HSE06-D3(BJ)//r2SCAN+rVV10 run on bare alpha-Al2O3(0001), reaction AlCl3(py)2* + 3 H* (on O) → Al vacancy holding 3 H + AlCl3(py)2(g) (py = pyridine) at a top Al atom (originally bonded to 3 O), 1.37 nm² cell (remark: not checked against measurements; a state may be metastable; crowded by its periodic images) finished: desorption energy of the etch product = 3.05 eV
HSE06-D3(BJ)//r2SCAN+rVV10 run on chlorinated monoclinic HfO2(-111), with 9.2 Cl per nm², reaction Hf(THF)* + 4 Cl* → Hf vacancy + HfCl4(THF)(g) at a top Hf atom (originally bonded to 4 O and 3 Cl), 1.31 nm² cell (remark: not checked against measurements; includes the strain of a crowded layer; may include a rearrangement of the surface) finished: desorption energy of the etch product = 2.17 eV